First-principles data

TaN (No. 187), (10-10) cleavage with Cu replacing Ta atoms at the fracture plane, WC prototype, Cu coverage 2.95 nm⁻², i.e. 1 Cu per 4 primitive in-plane cells, charge-neutral supercell, cut through an interplanar gap of 1.70 Å, one face N-terminated and the other Ta-terminated by r2SCAN+rVV10 on r2SCAN geometries (remark: not checked against measurements; r2SCAN probably overstates the clean faces' magnetism; the clean faces are a reconstruction, which may need heat to form) -> change in the relaxed work of separation per Cu atom (its segregation energy from the crystal to the new surface, negative if it embrittles) -0.63 eV, relative change in the relaxed work of separation (from the pure crystal's) -6.0 %, relaxed work of separation (both faces together) 4.64 J/m²